According to DFT-r2SCAN, the (10-1) surface of Sr2(O2)F2 (space group C2/m) has a surface energy of 0.3 J/m².
At the DFT-r2SCAN level, the Mg6HfS8 (100) surface (space group Fm-3m) shows a surface energy of 0.5 J/m².
At the DFT-r2SCAN level, the Heusler Pd2HfAl (111) surface (space group Fm-3m) shows a surface energy of 1.7 J/m².
At the r²SCAN+rVV10 level, the (10-1) surface of YSb15Br48 (space group Cm) shows a surface energy of 0.2 J/m².